Task: estimate the derived from perturbation theory for the dielectric response (r²SCAN) result for HgICl (space group Pmc2_1).
Answer: largest minus intermediate principal index of refraction 0.403

Task: estimate the derived from perturbation theory for the dielectric response (r²SCAN) result for Lu2S2BrCl (space group Pmm2).
Answer: largest minus intermediate principal index of refraction 0.067